Within DFT (r2SCAN), In3AlSb4 (P-43m) is found to have an energy of mixing from InSb and AlSb in the F-43m structure of 5.969 meV/atom.